Crystal & Space group & Theory & V/N [Å3/atom] \\
\hline
Zn2PaBr8 & C2/m & r2SCAN+rVV10 & 36.2 \\
β-LiRhO$_2$ & - & r2SCAN meta-GGA & 9.5 \\
cobalt phosphide (CoP$_4$) & P2$_1$/c & r2SCAN meta-GGA & 14.4 \\
C$_8$H$_{10}$F$_2$N$_6$O$_3$ & P$\bar{1}$ & r2SCAN+rVV10 & 8.7 \\
potassium protactinium selenide (K$_5$Pa$_3$Se$_8$) & R$\bar{3}$m & r2SCAN+rVV10 & 30.6 \\
intermetallic CaLaIrCu & Amm2 & r2SCAN meta-GGA & 23.5 \\
TaOsSb & F-43m & r2SCAN meta-GGA & 19.8 \\
potassium neodymium holmium telluride (K$_2$NdHoTe$_4$) & P2/m & r2SCAN+rVV10 & 35.7 \\
Cs2RbAlSb2 & Ibam & r2SCAN+rVV10 & 41.9 \\
intermetallic La$_3$MgZn$_2$ & P4/mmm & r2SCAN meta-GGA & 28.1 \\
Cd1 Ge1 Na2 Se4 & C2 & r2SCAN+rVV10 & 25.9 \\
Fe1 O8 S2 & C2/m & r2SCAN+U+rVV10 & 12.7 \\
Ba3 Er2 F2 O5 & I4/mmm & r2SCAN meta-GGA & 17.7 \\
cesium indium germanide (CsInGe) & P4/nmm & r2SCAN meta-GGA & 33.6 \\
intermetallic MgZrZn$_{17}$ & R3m & r2SCAN meta-GGA & 15.0 \\
O1 Sn1 Sr1 Te1 & Pbcm & r2SCAN+rVV10 & 27.6 \\